Calculated properties

adsorbed MoO2 on Si-terminated Mo3Si(110); rev-vdW-DF2 (remark: this method missed its lab check); binding energy to the surface (negative if bound) -5.83 eV; formation energy E_f with respect to solid molybdenum and gaseous H2O and H2 -1.56 eV